First-principles data

r²SCAN gives a Si dangling bond (backed by three O) with added OH near the interface of nitrided SiO2 on Si(001) (within non-crystalline SiO2, 5.9 Å from interface no. 1) (remark: one site in one model; the site was built around H, so may be tight; a lower structure may be missing; not checked against measurements) an E_bind (>0 = bound) relative to free OH•, charge 0 before and after of 5.65 eV, a binding energy (positive if bound) relative to a free OH radical (Fermi level at the VBM of Si) of 5.65 eV, a binding energy (positive if bound) relative to a free OH radical (Fermi level at mid-gap of Si) of 5.65 eV and a binding energy (positive if bound) relative to a free OH radical (Fermi level at the CBM of Si) of 5.65 eV.

HSE predicts that a Si dangling bond (backed by two Si and one O) with added OH near the interface of HfO2 on Si(001) (0.6 Å above the lower Si(001)/HfO2 interface, in the Si, interface 2) (remark: one site in one model; the site was built around H, so may be tight; a lower structure may be missing; not checked against measurements) has an E_bind (>0 = bound) relative to free OH•, charge 0 before and after of 5.22 eV, a binding energy (positive if bound) relative to a free OH radical (Fermi level at the VBM of Si) of 4.90 eV, a binding energy (positive if bound) relative to a free OH radical (Fermi level at mid-gap of Si) of 5.22 eV and a binding energy (positive if bound) relative to a free OH radical (Fermi level at the CBM of Si) of 5.09 eV.